Computed values

An In_Zn-V_Zn pair in ZnO (zinc monoxide) (charge +1, spin 1, about Cs symmetry, nucleus: Zn with 4 O at 1.94 to 2.00 Å, 2.0 Å from the atom with the most spin, mean of 2 alike, the lower in isotropic coupling's size of 2 such) was studied in PBEsol on HSE06 geometries (remark: the isotropic part lacks core polarization), where its a_iso(⁶⁷Zn) equals -7.91 MHz and its ⁶⁷Zn anisotropic hyperfine constant b (A∥ = a + 2b) equals -0.97 MHz.